Calculations on interstitial hydrogen (H_i) in alpha-antimony(III) telluride with DD-RSH-CAM yield a nearest-neighbor H-Te distance (charge state +1) of 1.90 angstrom and a nearest-neighbor H-Sb distance (charge state -1) of 1.73 angstrom.